Computed values

We ran r²SCAN+rVV10 on CaBi$_2$ in C2/m (remark: with most of the surface rearranged) and found that its flatness of the minimum-surface-energy crystal shape is 1.062, its weighted surface energy of the Wulff shape is 0.42 J m-2 and its formation energy E$_f$ of 5 nm NPs is -0.382 eV per atom.
We ran r2SCAN meta-GGA on CsCl-type ScAl and found that its rigidity modulus is 47 GPa and its tensile modulus is 118 GPa.
We ran r²SCAN+rVV10 on the (10-1) surface of KNa3Al4Te6 in C2/m and found that its ionization potential (IP) is 4.50 eV.
We ran r²SCAN+rVV10 on the (20-21) surface of sudburyite (PdSb) in P6$_3$/mmc and found that its surface energy σ is 1.00 J m-2.
When a v$_{\mathrm{O}}^{×}$ center in SrLaNiRuO$_6$ in Pc (in the oxygen-rich limit) is calculated with r2SCAN meta-GGA, the E$_{form}$ is 3.90 eV.
When Dy$_3$Co$_3$Cu in Cmcm is calculated with r2SCAN meta-GGA, the rigidity modulus is 34 GPa and the tensile modulus is 90 GPa.
When Ag2GeO3 in P212121 is calculated with r2SCAN meta-GGA, the mass per unit volume is 6.49 g/cc, the energy above the convex hull of competing phases is 18 meV/atom and the cohesive energy E$_c$ is 3.97 eV per atom.
We ran r2SCAN meta-GGA on the (001) surface of LaNiGeH in P4/nmm (without spin polarization) and found that its surface energy σ is 1.08 J m-2.
When FeCo$_6$Ga$_3$ in P2$_1$/m is calculated with r²SCAN, with faces that a learned potential relaxed and DFT didn't, the energy of formation of a 5 nm nanocrystal based on surface slabs optimised with an ML potential instead of DFT is 0.053 eV per atom.
When the (11-22) surface of SmMn6Sn6 in P6/mmm is calculated with RPBE, the electron work function is 3.79 eV.
When the (31-1) surface of Ca$_3$V$_2$O$_8$ in C2/m is calculated with r2SCAN meta-GGA, the surface energy σ is 0.74 J m-2.
We ran r2SCAN meta-GGA on the (10-11) surface of EuGe2-type SrGe$_2$ and found that its surface energy σ is 0.70 J m-2.
We ran r2SCAN meta-GGA on BaPd3Au2 in Cmmm and found that its rigidity modulus is 41 GPa and its tensile modulus is 109 GPa.
We ran vdW-DF3-opt2 on TaTe5 in Cmcm and found that its magnetization M is 0.00 μB/atom.
When AgGe$_3$Te$_4$ in Pm is calculated with r²SCAN+rVV10, the enthalpy of formation is -0.04 eV per atom.
We ran r2SCAN meta-GGA on Sc$_7$NbW$_{12}$O$_{48}$ in P1 and found that its enthalpy of formation is -2.73 eV per atom.
When the (010) surface of In(TeO3)F in P21/m is calculated with r2SCAN meta-GGA, the surface energy σ is 0.43 J m-2.
When the (10-12) surface of Ta$_5$Si$_3$N in P6$_3$/mcm is calculated with r2SCAN meta-GGA, the surface energy σ is 2.34 J m-2.
We ran r2SCAN meta-GGA on SmPdGa in Pnma and found that its mass per unit volume is 8.90 g/cc, its energy above the convex hull of competing phases is -32 meV/atom and its D(E$_F$) is 0.56 per eV per atom.
When KSmS$_2$ in R-3m is calculated with r²SCAN+rVV10 (remark: 4f levels left out), the calculated E$_{gap}$ is 2.55 eV.
When CdI2-type GeTe$_2$ is calculated with r²SCAN+rVV10, the enthalpy of formation is 0.08 eV per atom.
When Ag$_2$HgGeTeS$_3$ in Cm is calculated with G0W0 with spin-orbit coupling, the calculated E$_{gap}$ is 0.83 eV.
When WReB in Fmmm is calculated with r2SCAN meta-GGA, the magnetization M is 0.00 μB/atom.
When a Cr$_{\mathrm{Al}}$ center in Al$_8$SbAs$_7$ in F-43m is calculated with the study of a defect (r²SCAN, against HSE06's band edges), the mid-gap defect formation energy in the most favourable chemical-potential limit is 1.44 eV and the defect formation energy at mid-gap on the lowest-energy site under the most favorable growth conditions is 1.44 eV.